Simulation summary

compound & system & theory & remark & result \\
\hline
amorphous In-Ga-Zn oxide (In:Ga:Zn = 1:1:2) & Zn atom (neighbours O at 1.92, 1.96, 2.06 and 2.09 Å; nearest metal Zn at 2.95 Å; 2.49 Å from the defect) at interstitial H (charge +1; as a hydroxyl; nearest metals Zn at 2.4 Å, Zn at 2.4 Å, Zn at 2.5 Å, In at 2.7 Å and Zn at 2.8 Å) & r²SCAN & such values missed their lab check; a learned potential made the glass; includes a lasting rearrangement of the glass & ⁶⁷Zn quadrupolar coupling constant C_Q -21.2 MHz; ηQ 0.69 \\
amorphous Ga-Zn oxide (Ga:Zn = 1:5) & Zn atom (bonded to 4 O; 2.76 Å from the defect) at an O vacancy (charge +2; the missing O was bonded to 4 Zn; nearest metals Zn at 2.1 Å, Zn at 2.6 Å, Zn at 2.7 Å, Zn at 2.8 Å and Zn at 3.4 Å) & HSE06 on r²SCAN geometries & such values missed their lab check; a learned potential made the glass & ⁶⁷Zn quadrupolar coupling constant C_Q 41.6 MHz \\